Task: estimate the r²SCAN+rVV10 result for α-CdSO4 in Pmn21.
Answer: calculated E_gap 4.03 eV

Task: estimate the DFT (r2SCAN) result for the Sm-Ni-Zn compound SmNi3Zn9 in C2/m (remark: 4f levels left out).
Answer: calculated E_gap 0.00 eV